compound; case; theory; remark; ¹¹⁵In isotropic hyperfine coupling constant [MHz]; ¹¹⁵In hyperfine interaction along the principal axis of weakest coupling [MHz]; ¹¹⁵In A-tensor principal value (middle by absolute value) [MHz]; principal ¹¹⁵In hyperfine coupling constant of greatest magnitude [MHz]
amorphous InGaZnO₄; "In atom (neighbours O at 2.04, 2.06, 2.13, 2.19 and 2.20 Å; nearest metal Ga at 2.85 Å; 7.24 Å from the defect) at an O vacancy holding one H (charge 0; as H on metal; the missing O was bonded to 1 In, 1 Ga and 2 Zn; nearest metals Zn at 2.0 Å, Zn at 2.0 Å, Ga at 2.5 Å, In at 2.6 Å and Ga at 3.3 Å)"; LAK on r²SCAN geometries; "not checked against measurements; a learned potential made the glass; the isotropic part lacks core polarization; this form is never the stable one in HSE06"; 50.8; 49.3; 49.9; 53.2